Calculated properties

CoAs$_{2}$O$_{6}$ (11$\bar{2}$0) (P$\bar{3}$1m), 4.8 Å thick film
functional: GGA-PBEsol
remark: not the ground state
magnetization M: 0.33 Bohr magnetons per atom

Mn$_{12}$W$_{2}$CrFe (Imm2)
functional: r²SCAN
remark: doubtful
magnetization M: 0.46 Bohr magnetons per atom

V2TaNbO8 (Immm), (010) surface, 9.8 Å film
functional: HSE
magnetization M: 0.33 Bohr magnetons per atom

TiVO$_{4}$ (I4$_{1}$md)
functional: r2SCAN+D3(BJ)
magnetization M: 0.17 Bohr magnetons per atom

SrCoZnP (P4/nmm)
functional: GGA-PBEsol
magnetization M: 0.07 Bohr magnetons per atom

NbFeGe (Pnma), (010) surface, 7.6 Å film
functional: r2SCAN+rVV10
magnetization M: 0.72 Bohr magnetons per atom

Sc$_{8}$MnFeCu$_{6}$ (Fmmm)
functional: N12
magnetization M: 0.15 Bohr magnetons per atom

Fe$_{2}$Co (001) (Fmmm), 5.9 Å thick film
functional: r²SCAN
magnetization M: 2.48 Bohr magnetons per atom

BaRh2F12 (P-1), sheet, 2 layers
functional: HSE06+D3(BJ)
magnetization M: 0.27 Bohr magnetons per atom

SmPdZn (P-62m)
functional: optPBE-vdW
magnetization M: 1.98 Bohr magnetons per atom

Cs$_{2}$MnBr$_{6}$ (110) (Fm$\bar{3}$m), 11.2 Å thick film
functional: r2SCAN+rVV10
magnetization M: 0.33 Bohr magnetons per atom

TiNi8 (I4/mmm), (100) surface, 7.4 Å film
functional: r²SCAN
magnetization M: 0.50 Bohr magnetons per atom

La$_{2}$ZnVO$_{6}$ (11$\bar{2}$0) (R$\bar{3}$), 8.4 Å thick film
functional: GGA-PBEsol
magnetization M: 0.10 Bohr magnetons per atom

Mn$_{2}$TiSe$_{4}$ (010) (Cm), 8.7 Å thick film
functional: r2SCAN+rVV10
magnetization M: 1.43 Bohr magnetons per atom

Fe$_{2}$NiTe$_{2}$ (Ibam)
functional: BEEF-vdW
magnetization M: 1.15 Bohr magnetons per atom

D019 Fe$_{3}$Ge (10$\bar{1}$1), 9.0 Å thick film
functional: optPBE-vdW
magnetization M: 1.59 Bohr magnetons per atom

Eu2O2S (P-3m1)
functional: PBEsol+U
magnetization M: 2.40 Bohr magnetons per atom

YMnFeSi$_{2}$ (100) (I$\bar{4}$m2), 5.8 Å thick film
functional: mBEEF
magnetization M: 0.98 Bohr magnetons per atom

W$_{2}$MoVO$_{8}$ (100) (Cmm2), 10.2 Å thick film
functional: r²SCAN
remark: doubtful
magnetization M: 0.14 Bohr magnetons per atom

NaFeH3 (P63/mmc)
functional: TASK
magnetization M: 0.45 Bohr magnetons per atom

K$_{2}$MnI$_{5}$ (100) (I4mm), 12.5 Å thick film
functional: HISS
magnetization M: 0.50 Bohr magnetons per atom

CaCoNiGe$_{2}$ (100) (I$\bar{4}$m2), 4.0 Å thick film
functional: r²SCAN
magnetization M: 0.38 Bohr magnetons per atom

NiCu, film with its surfaces parallel to the (001) planes, ~8 Å slab cut parallel to {10-11} of the hexagonal parent structure, with Pt occupying the outermost Cu sites
functional: vdW-DF-cx
magnetization M: 0.22 Bohr magnetons per atom

Rb$_{2}$LiCrBr$_{6}$ (10$\bar{1}$0) (P$\bar{3}$m1), 12.6 Å thick film
functional: HISS
magnetization M: 0.30 Bohr magnetons per atom